Simulation summary

r2SCAN+rVV10 run on Al2HfSe5 (P6_3mc, no. 186) finished: density = 5.47 g/cm³, energy above competing phases = 17 meV/atom, cohesive energy = 4.65 eV/atom
r²SCAN run on CuSi3 (P-3m1, no. 164), non-spin-polarized finished: density = 3.47 g/cm³, cohesive energy = 4.47 eV/atom, states at Fermi level = 0.079 per eV per atom
r²SCAN run on Cu2TiO5 (P1) finished: density = 4.74 g/cm³, energy above competing phases = 49 meV/atom, cohesive energy = 4.92 eV/atom, states at Fermi level = 0.07 per eV per atom
r²SCAN run on Co15La2Ni2 (R-3m, no. 166) finished: density = 8.48 g/cm³, energy above competing phases = 52 meV/atom, cohesive energy = 4.64 eV/atom, states at Fermi level = 0.87 per eV per atom
r²SCAN run on BaHfLa3O12ScY2 (P1, no. 1) finished: density = 6.51 g/cm³, energy above competing phases = 31 meV/atom, cohesive energy = 7.06 eV/atom
r²SCAN run on β-BiO4Ta finished: density = 9.22 g/cm³, energy above competing phases = 8 meV/atom, cohesive energy = 5.99 eV/atom; vs lab value: BiO4Ta (phase not stated): density 9.149 g/cm³ (from XRD lattice parameters)
r2SCAN+rVV10 run on h-MgO finished: density = 3.06 g/cm³, cohesive energy = 5.28 eV/atom; vs lab value: MgO (Fm-3m): cohesive energy 1000 kJ/mol (not a direct heat of vaporisation); MgO (periclase, Fm-3m): density 3.58 g/cm³ (298 K)
r²SCAN run on MgNb2O6 (P4_2/mnm, no. 136), non-spin-polarized finished: density = 4.95 g/cm³, cohesive energy = 6.47 eV/atom; vs lab value: MgNb2O6 (columbite, Pbcn): density 5.04 g/cm³